| crystal | space group | case | functional | result | expt. |
|---|---|---|---|---|---|
| MnP-type PdSi | Pnma | - | r2SCAN | density 7.56 g/cm³; energy above competing phases 2 meV/atom; cohesive energy 4.89 eV/atom; states at Fermi level 0.25 per eV per atom | density = 7.693 g/cm³ (MnP type, X-ray density) |
| TiSi | Cmcm | - | r2SCAN | density 4.27 g/cm³; energy above competing phases -40 meV/atom; cohesive energy 5.47 eV/atom; states at Fermi level 0.31 per eV per atom | TiSi (Pnma): density = 4.32 g/cm³ (X-ray) |
| RhIn | P4/mmm | - | r2SCAN | density 10.99 g/cm³; cohesive energy 4.44 eV/atom; states at Fermi level 0.331 per eV per atom | - |
| Mg2VN3 | P-1 | - | r2SCAN | density 4.04 g/cm³; cohesive energy 4.84 eV/atom | - |
| Sc2Ti3CN4 | I4/mmm | - | r2SCAN | density 4.85 g/cm³; energy above competing phases 16 meV/atom; cohesive energy 6.74 eV/atom; states at Fermi level 0.21 per eV per atom | - |
| LiTaB3 | P6/mmm | no spin | r2SCAN | density 6.99 g/cm³; cohesive energy 6.16 eV/atom; states at Fermi level 0.207 per eV per atom | - |
| Li2CaPN3 | C2/c | - | r2SCAN | density 2.80 g/cm³; cohesive energy 4.24 eV/atom | - |
| Cs8(N3)7(OH) | Pmm2 | - | r2SCAN | density 3.31 g/cm³; energy above competing phases 19 meV/atom; cohesive energy 3.88 eV/atom | - |